DFT results

Calculations on K2HfH6 [P-62m, no. 189] with PET-MAD-S 1.6 (machine-learned potential) yield a volume of 12.3 Å³ per atom.

With DFT-r2SCAN, we obtain for MgTaRu2 [Fm-3m, no. 225] a volume of 15.1 Å³ per atom.